DFT results

According to HSE06, the N–Zr complex (N_{O}–Zr_{Hf}) in polar orthorhombic hafnium oxide [Pca2_1] (charge 0, spin 1/2, on the O site with 3 Hf at a mean 2.10 Å, about C1 symmetry, nucleus: Hf with 6 O at 2.04 to 2.26 Å and 1 N at 2.18 Å, 2.18 Å from the atom with the most spin) (remark: the electron may be partly the host's own; the isotropic part lacks core polarization) has a hafnium-177 hyperfine interaction tensor eigenvalue closest to zero of -20.1 MHz, a ¹⁷⁷Hf principal hyperfine coupling constant (middle by magnitude) of -20.7 MHz and a ¹⁷⁷Hf A-tensor eigenvalue of largest magnitude of -21.8 MHz.